First-principles data

Compound; Space group; Case; Theory; Remark; Result
the reaction CCF2* → CCF* + F* on Ir(100); -; -; optB88-vdW//rev-vdW-DF2; not checked against measurements; ΔE_rxn (species adsorbed separately) -0.33 eV
Si(001)-(2×1) slab with the remaining surface sites passivated by hydrogen; -; band of the antisymmetric B-H stretch of BH2 bonded to two Si (one mode per cell) at the reacting site after the step B2H6(g) → BH3* + BH3(g) (at the two atoms of one dimer (bare Si and bare Si)), computational cell 2.4 nm² in area; r2SCAN+rVV10; "not checked against measurements; the product may have lower forms"; absolute IR intensity A per cell (E-field perpendicular to the surface) 0.0 km/mol
4H-carborundum; -; defect pair of vanadium incorporated on the Si sublattice and Cl incorporated on the C sublattice, 4H polytype, charge -1, spin 3/2, on the hexagonal site of C and the hexagonal site of Si, about Cs symmetry, nucleus: V with 3 C at 1.99 to 2.00 Å and 1 Cl at 2.34 Å, part of the defect and with the most spin; DD-PBE0 on HSE06 geometries; not checked against measurements; quadrupole coupling constant e²qQ/h for ⁵¹V 0.80 MHz
amorphous In-Ga-Zn oxide (In:Ga:Zn = 1:1:2); -; "O atom (bonded to 2 In and 2 Zn; 3.63 Å from the defect) at two interstitial H from a split H2 (charge 0; as one H on metal and a hydroxyl; the metals nearest to either H are Zn at 1.6 Å, Zn at 2.5 Å, In at 2.6 Å, In at 2.6 Å and In at 2.8 Å)"; HSE06 on r2SCAN geometries; "such values missed their lab check; a learned potential made the glass"; ¹⁷O quadrupolar coupling constant C_Q -1.97 MHz
hydrogen interstitial (H_i) in amorphous InGaZnO4; -; simulation cell of 168 atoms, sample ID 5; HSE; "a learned potential made the glass; the activation energy is too high, to judge by measurements"; migration energy for long-range transport measured from the global-minimum site, charge state +1 1.20 eV
AlN (space group P63mc) doped with 3.0×10²¹ cm⁻³ Te (6.25% of the N sublattice); -; non-SOC calculation, ordered array of neutral impurities, host at its undoped r2SCAN lattice constants; TASK on r2SCAN geometries; "not checked against measurements; the structure may be peculiar to so small a cell"; "calculated mean energy of the majority-spin Te p level in the gap above the valence band edge 1.00 eV; calculated lower band edge of the majority-spin Te p defect band within the gap, above E_V 0.81 eV; calculated top of the majority-spin Te p level in the gap above the valence band edge 1.38 eV; occupancy of the majority-spin Te p level in the band gap 100 %; Te site projection of the spin-majority Te p-derived gap state 48 %"
bare wurtzite ZnO(10-10) surface; -; "O atom (bonded to H and C, and to Zn of the surface; donating an H bond to O) of intact adsorbed MeOH, surface coverage 0.75 nm⁻²"; HSE06 ΔSCF on r2SCAN+rVV10 geometries; not checked against measurements; shift in oxygen 1s binding energy from that of oxygen bonded to hydrogen and carbon in methanol vapour -1.02 eV
C-type yttrium sesquioxide; -; defect pair of an O vacancy defect and Si incorporated on the Y sublattice, charge -3, C1 symmetry, local vibrational mode: the only one, mainly a stretch of O-Si; r²SCAN; its lab check passed, but had no case like this; "vibrational frequency in the harmonic approximation 714 1/cm; wavenumber ν̃ in the harmonic approximation (Si-30 replacing Si-28 on the defect's Si site) 710 1/cm; harmonic vibrational frequency with ¹⁸O substituted for ¹⁶O at an O site 1.77 Å from the defect Si atom 687 1/cm"
the gas-phase ion-pair formation e⁻ + Mo(CO)5(NMe3) → Mo(CO)5⁻ + NMe3⁺ + e⁻; -; -; ωB97M-V//ωB97X-D3(BJ); not checked against measurements; minimum energy thermochemically required for the reaction at 0 K 7.25 eV
the gas-phase oxidative addition Pt(CH3)2(CO) + SiH2Cl2 → Pt(SiH2Cl)(CH3)2Cl(CO); -; -; ωB97X-D3(BJ); -; "activation entropy at 298 K and 1 bar relative to the separated reactants on the singlet surface -191.2 J/(mol K); ZPE correction to the singlet barrier height measured from the isolated reactants 6.3 kJ mol⁻¹"
Ni adatom formation via Ni(CH3NC(CH3)NCH2)* → Ni* + CH3NC(CH3)NCH2* on the Al-terminated (10-11) face of Ni2Al3; -; -; harmonic transition-state theory on optB88-vdW//rev-vdW-DF2; "the same calculation in rev-vdW-DF2 missed its lab check on barriers; the saddle has no imaginary mode on a rigid slab"; "log₁₀ of the forward rate constant k_f (s⁻¹) at 200 °C 5.5; log₁₀ of the forward rate constant k_f (s⁻¹) at 300 °C 6.7; log₁₀ of the forward rate constant k_f (s⁻¹) at 400 °C 7.6"
CH3CCHNCH3* → CH3NCHCCH2* + H* step on the (101) face of Al/Cu-terminated θ-CuAl2; -; -; harmonic transition-state theory on r2SCAN+rVV10//rev-vdW-DF2; "the same calculation in rev-vdW-DF2 missed its lab check on barriers; the surface itself rearranges"; "log₁₀ of the forward rate constant k_f (s⁻¹) at 200 °C 0.7; log₁₀ of the forward rate constant k_f (s⁻¹) at 300 °C 2.9; log₁₀ of the forward rate constant k_f (s⁻¹) at 400 °C 4.5"
gas-phase dissociative electron attachment e⁻ + Sc(NH2)(OEt)2 → Sc(OEt)2⁻ + NH2; -; -; CCSD(T)//ωB97X-D3(BJ); not checked against measurements; minimum energy thermochemically required for the reaction at 0 K 3.46 eV
amorphous Ga2O3; -; "Ga atom (bonded to 4 O; 3.89 Å from the defect) at interstitial H (charge -1; as H on metal; nearest metals Ga at 1.5 Å, Ga at 2.5 Å, Ga at 2.8 Å, Ga at 3.0 Å and Ga at 3.2 Å)"; r²SCAN; "not checked against measurements; a learned potential made the glass; usually not the lowest form at this charge; includes a lasting rearrangement of the glass; without the cell's charged background, about 0.2 eV higher per unit of positive charge; with the core hole its sign may differ"; "initial-state chemical shift of the Ga 1s binding energy from its mean in the defect-free film -0.13 eV; Ga 1s binding energy shift without final-state effects, relative to the same atom in the absence of the defect 0.10 eV"
reaction Ir(C2H4)2(Cp)* → Ir(cyclo[CCHCHCHCH])(C2H4)2* + H* on Si-terminated IrSi(011) (axes b < a < c); -; -; harmonic transition-state theory on optB88-vdW//rev-vdW-DF2; "the same calculation in rev-vdW-DF2 missed its lab check on barriers; an adsorbate's ring lies on the surface, and has nearly left its metal; the barrier may be far too high, as the path may not begin at the reactant's lowest pose"; log₁₀(k_−1/s⁻¹), reverse step, per site with θ = 1 for each reacting adsorbate, T = 300 °C -4.0
the reaction CH3CH(CH3)OH* → CH3C(CH3)OH* + H* on Mo(110) precovered with 2.3 (Cp) per nm²; -; 1.75 nm² cell; harmonic transition-state theory on RPBE//rev-vdW-DF2; "may be too fast, as any rise to the separated fragments isn't counted; the reactant is unbound in this method, so this means little"; "log₁₀ of the forward rate constant k_f (s⁻¹) at 200 °C 1.9; log₁₀ of the forward rate constant k_f (s⁻¹) at 300 °C 3.7; log₁₀ of the forward rate constant k_f (s⁻¹) at 400 °C 5.1"
clean GaAs (110) facet; -; "reaction H2O(g) → OH* + H* (dissociative adsorption; OH goes to the Ga atom and H to the As atom) at two bonded surface atoms (bare Ga and bare As), slab model with a 1.35 nm² lateral cell"; HSE06-D3(BJ)//r2SCAN+rVV10; r2SCAN+rVV10 missed its lab check on barriers; "barrier height referenced to the adsorbed state 1.63 eV; ΔE_TS with reactants at infinite separation as reference 0.71 eV; reverse activation energy 0.66 eV"
interstitial Rh in amorphous Al3O3N; -; q = -1, midgap Fermi level, mean over the most stable site in each supercell; r²SCAN; "not checked against measurements; a learned potential made the glass"; "solution energy with respect to elemental bulk Rh 3.58 eV; solution energy relative to a free rhodium atom -1.83 eV"
magnesium aluminium oxide spinel; Fd-3m; Na incorporated on the Al sublattice; HSE; -; "closest sodium–oxygen distance, charge state +1 2.12 Å; Na displacement from the ideal lattice site, charge state +1 0.04 Å; closest sodium–oxygen distance, charge state 0 2.14 Å; Na displacement from the ideal lattice site, charge state 0 0.02 Å"
wurtzite GaN; P63mc; P on N's site next to interstitial Ga, net spin 0 μB at charge +3 and 1 μB at charge +2, in a metastable form at charge +2; DD-r2SCAN; "one charge is never the lowest (negative U); such values missed their lab check"; "vertical optical emission energy, conduction band to defect, charge +3 before capture 0.62 eV; vertical absorption energy for exciting an electron from the defect at charge +2 to the conduction band 2.01 eV; vertical transition energy for radiative hole capture, initial charge state +2 1.68 eV; vertical excitation energy from the VBM to the defect level, initial charge state +3 3.07 eV"
(101)-oriented alpha-cristobalite SiO2 with 4.9 Q3 Si-OH surface sites per nm²; -; band of the symmetric Ru-C stretch of CH bonded to two C and Ru (one mode per cell) at the reacting site before the step O-Ru(C5H5)* + H2O + H2O → O-Ru(OH)* + CpH + H2O (earlier: RuCp2 binds at O-H and loses Cp as CpH), computational cell 1.6 nm² in area; GGA-PBEsol; "not checked against measurements; less sure, as it couples to atoms that were held"; absolute IR intensity A per cell (E-field perpendicular to the surface) 9.0 km/mol
gaseous Pt(OH)(hfac); -; name: (hexafluoroacetylacetonato)(hydroxo)platinum; ωB97M-V without VV10//ωB97X-D3(BJ); -; μ 1.75 D
HfZrO4; Pc; Al on Zr's site next to C on O's site, polar orthorhombic phase, Hf and Zr in alternate (001) planes, charge +3, at a 3-fold site of O, C1 symmetry, atom: the defect's C, with 2 O and 1 Al as neighbours; r²SCAN; -; "on-site force constant along the stiffest axis (all other atoms fixed) 56.1 eV/Å²; intermediate principal value of the onsite force-constant tensor Φ_ii (all other atoms clamped) 48.5 eV/Å²; self-force constant along the softest principal axis with the rest of the lattice frozen 11.9 eV/Å²"
diamond (carbon); -; defect pair of H in an interstitial position and a vacancy, net magnetization 0 μB (q = +1), 1 μB (q = 0); HISS; "may be a broken-symmetry spin state; such barriers missed their lab check, and real ones can be far lower"; Marcus-theory energy barrier to hole capture, initial charge 0 0.14 eV
α-aluminum(III) oxide; -; defect pair of H in an interstitial position and Ga incorporated on the Al sublattice, lowest-energy structure taken separately for each charge; HSE; not checked against measurements; "ΔE_form at ε_vol = -1.5% (hydrostatic), q = +1, E_F at VBM 145 meV; ΔE_form at ε_vol = +1.5% (hydrostatic), q = +1, E_F at VBM -142 meV; strain-induced shift in formation energy under -2% in-plane biaxial strain on (001), q = +1, E_F = E_VBM 331 meV; strain-induced shift in formation energy under +2% in-plane biaxial strain on (001), q = +1, E_F = E_VBM -117 meV; change in defect formation energy at -1% strain under uniaxial stress along [100] for charge state +1, most favorable orientation, Fermi level at the VBM 36 meV; change in defect formation energy at +1% strain under uniaxial stress along [100] for charge state +1, most favorable orientation, Fermi level at the VBM -55 meV"
lone V adatom on TiN(111) with O filling all the sites that the next N layer would occupy; -; -; r2SCAN+rVV10; "functionals disagree on its spin; an idealized termination"; "shortest distance to an O atom at the transition state of the lowest-barrier hop 1.92 Å; Δz from the clean surface's topmost atom, at the saddle point of the hop with the lowest activation energy 1.35 Å; Bader charge at the transition state for the most favourable hop 1.38 e; magnitude of the adatom's Hirshfeld spin moment at the transition state of the lowest-barrier hop 2.82 Bohr magnetons"
sinoite (disilicon dinitride oxide); -; defect pair of a N antisite on the O site and B incorporated on the Si sublattice, charge 0, spin 1, about C1 symmetry, nucleus: N with 1 B at 1.55 Å and 2 Si at 1.72 to 1.73 Å, 2.53 Å from the atom with the most spin; r2SCAN on HSE06 geometries; -; "¹⁴N NQCC -1.92 MHz; spin density integrated over the atom's Voronoi cell 0.075 electrons"
initially bare bixbyite In2O3(111) surface at an adsorbed HCl coverage of 6.8 nm⁻²; -; periodic surface cell, 1.78 nm² in area; HSE06//r2SCAN+rVV10; a rebuilt layer, which a real surface needn't reach; "VBM of the upper half of the slab vs. vacuum -8.78 eV; LUMO level of the upper half of the slab relative to vacuum -4.97 eV"
the reaction BH3* → BH2* + H* on Ru(0001) precovered with 11.8 O per nm²; -; 1.02 nm² cell; harmonic transition-state theory on optB88-vdW//rev-vdW-DF2; the same calculation in rev-vdW-DF2 missed its lab check on clean surfaces' barriers; "log₁₀ of the forward rate constant k_f (s⁻¹) at 200 °C 11.9; log₁₀ of the forward rate constant k_f (s⁻¹) at 300 °C 12.1; log₁₀ of the forward rate constant k_f (s⁻¹) at 400 °C 12.3; log₁₀(k_−1/s⁻¹), reverse step, per site with θ = 1 for each reacting adsorbate, T = 300 °C 11.5"
anion-doped polar o-HfO2 with 3.12% of the anion sites occupied by C and 3.12% of the O sites vacant as charge compensation; -; mechanically free, Hf32C2O60 cell, monodomain, long axis as 1, polarization as 3, sign of P taken from the fluorite reference; LDA; not checked against measurements; "e33 piezoelectric coefficient -1.43 C/m2; e31 piezoelectric coefficient -1.05 C/m2; e32 piezoelectric coefficient -1.15 C/m2; e15 piezoelectric coefficient 0.05 C/m2; e24 piezoelectric coefficient 0.73 C/m2"
indium gallium oxide (amorphous, 1 In per 2 Ga); -; "Ga atom (bonded to 5 O; 3.27 Å from the defect) at interstitial H (charge +1; as a hydroxyl; nearest metals Ga at 2.5 Å, In at 2.9 Å, In at 2.9 Å, Ga at 3.0 Å and Ga at 3.2 Å)"; LAK on r2SCAN geometries; "such values missed their lab check; a learned potential made the glass; the structure isn't a minimum in HSE06"; ⁷¹Ga quadrupole coupling C_Q (eQV_zz/h) 22.4 MHz
tungsten monocarbide; P-6m2; Cl in an interstitial position, another low-energy configuration, substitutional Cl on the C sublattice with the ejected C left off-lattice, Cl with 6 W and 9 C neighbors and 0.05 Å from the closest C site of the perfect crystal; r²SCAN; rough, from a coarse k-mesh; trace of the relaxation volume tensor 16.9 Å^3